| Crystal | Space group | System | Theory | Remark | Result |
|---|---|---|---|---|---|
| gaseous TaF4(NiPr2)⁻ | - | doublet, anion of: (diisopropylamido)tetrafluorotantalum | ωB97X-D3(BJ) | - | most positive spin population of an individual fluorine atom from Hirshfeld analysis 0.05; Hirshfeld spin density on the diisopropylamido (NiPr2) ligand 0.09 |
| α-cristobalite SiO2(101) with 4.9 single silanols per nm² | - | band of the O-H stretch of hydrogen-bonded OH bonded to Si (one mode per cell) at the reacting site after the step Hf-O-H* + SiMe3(NMe2) → Hf-O-SiMe3* + HNMe2 (earlier: HfCl4 binds at O-H and loses Cl as HCl, then H2O replaces the grafted group's Cl with OH, releasing HCl (three times)), 1.6 nm² cell | rev-vdW-DF2 | another conformer than in r2SCAN+rVV10; the product may have lower forms | mean internuclear distance r of the bonds taking part in the stretch 0.995 angstrom |
| ordered In0.75Al0.25As | P-43m, no. 215 | Ir(In), alloy with ordered site occupancies | G0W0 from r2SCAN + r2SCAN+rVV10 relaxation energies | spin-orbit coupling matters here, and is left out; less sure for a partly filled d or f shell; a charge may not be stable; not converged with the cell's size; not checked against measurements | (2+/+) double donor level above the valence band 0.26 eV |
| the aqueous oxidation of the Si-Si bond of SiH2F-SiH3 (a cluster model of silicon) by H2O2 with HCl | - | 3 further explicit waters, etchant at 1 mol/L, its parts already together, one-step oxidation | r2SCAN-D4/SMD//B3LYP-D4 | this method missed its lab check | largest free energy barrier at 25 °C measured from the reactants or any preceding minimum 55.8 kJ/mol; per-bond log10 TST rate (rate in s⁻¹) for 1 M preassociated etchant at T = 25 °C 3.0 |